| Crystal | Symmetry | System | Theory | Remark | Result | observed |
|---|---|---|---|---|---|---|
| FePd₇ | Fm-3m | - | r2SCAN meta-GGA | - | average vacancy-set energy 1.27 eV | - |
| CuC2N4H3 | P21/c | - | HSE06 hybrid DFT | - | calculated minimum vertical gap between the valence and conduction bands 3.88 eV | - |
| LuPdIn | P-62m | - | r2SCAN meta-GGA | - | average volume per atom 20.7 Å3/atom | - |
| Cs3LaI6 | P42/m | - | r2SCAN meta-GGA | - | formation enthalpy -1.82 eV atom⁻¹ | - |
| yttrium pyrogermanate (Y₂Ge₂O₇) | P2₁/m | - | HSE06 hybrid DFT | - | calculated minimum vertical gap between the valence and conduction bands 5.72 eV | - |
| ZrNiIr | Imma | (031) face, non-spin-polarized | r2SCAN meta-GGA | - | surface energy 2.29 J m-2 | - |
| Ta₃Al₂N | P4₁32 | (221) face | r2SCAN meta-GGA | - | surface energy 2.32 J m-2 | - |
| Sn₂(BF₄)F₃ | Pnma | gap: HSE06 | the Bethe-Salpeter equation (on r2SCAN's bands) | - | Bethe-Salpeter binding energy E_b of the first singlet exciton 1.067 eV; energy spacing from the lowest singlet exciton (S_1) to the first nondark one 0.000 meV; singlet–triplet energy gap ΔE_ST 1416.3 meV | - |
| Nb₄AlC₂ | P6₃/mmc | - | DFT (PBEsol) | - | shear modulus μ 111 GPa; modulus of elasticity in tension 282 GPa | - |
| GaSiS | R-3m | (0001) face | r2SCAN meta-GGA | - | surface energy 0.03 J m-2 | - |
| Mn₂Ti₃O₈ | C2/m | - | r2SCAN+U+rVV10 | - | magnetic moment 0.00 Bohr magnetons per atom | - |
| barium disulfide (BaS₂) | C2/c | (10-1) face | the study of adsorption in HSE06 (starting from r2SCAN+rVV10's structures) | - | HSE06-calculated hydrogen adsorption energy ΔE_H 0.73 eV | - |
| Mg2ZrIn3 | P4/mmm | - | r2SCAN meta-GGA | - | calculated energy gap 0.00 eV | - |
| CuMnTe4O10 | P42/nbc | - | r2SCAN+U | - | formation enthalpy -1.27 eV atom⁻¹ | - |
| spinel CdGa2O4 | Fd-3m | - | r2SCAN meta-GGA | - | shear modulus μ 59 GPa; modulus of elasticity in tension 159 GPa | - |
| SnVO₄ | Cmmm | - | r2SCAN+U | - | surface oxygen vacancy formation energy 2.59 eV | - |
| rock-salt lanthanum monotelluride | Fm-3m | - | r2SCAN meta-GGA | - | formation enthalpy -1.84 eV atom⁻¹ | formation enthalpy = -279.2 kJ/mol (298 K, Knudsen effusion mass spectrometry) |
| Sn3GeO8 | Immm | interstitial O | the study of a defect (r2SCAN, against HSE06's band edges) | - | defect formation energy at mid-gap under the most favorable growth conditions 3.58 eV; midgap interstitial formation energy E_form relative to the elemental phase 2.48 eV | - |
| Ti3GaC | Pm-3m | (110) surface | r2SCAN meta-GGA | - | vacuum work function 2.65 eV | - |
| ZrBe8Sn7As16 | I-4 | - | r2SCANh | - | average volume per atom 22.2 Å3/atom | - |
| cubic antiperovskite Mg₃SbN | - | - | the study of doping limits (r2SCAN, against HSE06's band edges) | - | n-type doping limit (E_CBM − E_F) -0.42 eV; p-type Fermi-level pinning energy above the valence-band maximum -0.32 eV; max(n-type doping limit below CBM, p-type doping limit above VBM) -0.32 eV | - |
| Na₁₅Ba₁₂MoAs₁₆ | Cm | - | r2SCAN+rVV10 | the magnetic order is undecided | maximum local moment m_max 1.33 μ_B; saturation magnetisation μ_0M_s 0.02 T; unsigned degree of spin polarisation at E_F 59 %; energy of the lowest non-ferromagnetic order relative to the ferromagnetic state 0.0 meV per magnetic atom | - |
| Ti₂CoNi | P4/mmm | (110) face | RPBE | - | H adsorption energy (RPBE) -0.62 eV; DFT-RPBE OH adsorption energy -1.69 eV; DFT-RPBE adsorption energy of atomic hydrogen minus that of OH 1.07 eV | - |
| DyBeGe | P-6m2 | - | r2SCAN meta-GGA | - | crystal elongation from the Wulff construction 1; equilibrium crystal shape (ECS) flatness 1.064; weighted surface energy γ̄ (Wulff shape) 1.51 J m-2; formation energy of a 5 nm nanoparticle -0.544 eV atom⁻¹; particle sphericity from the Wulff construction 0.93 | - |